Simulation summary

DFT (r2SCAN) run on Ti at the Σ5 (310)[001] symmetric tilt grain boundary in fcc Rh, 1.09 solute atoms per nm² (remark: this method missed its lab check) finished: most negative segregation energy among the sites, from the most stable site in bulk Rh (negative = attractive) = -0.18 eV